DFT results

Task: estimate the LAK on r2SCAN geometries result for an O atom (bonded to 1 In and 2 Ga at 1.81 to 2.10 Å) in amorphous In-Ga-Zn oxide (In:Ga:Zn = 4:2:3) (defect-free, quenched sample 6) (remark: such values missed their lab check; a learned potential made the glass).
Answer: ¹⁷O NMR quadrupolar coupling parameter C_Q 4.74 MHz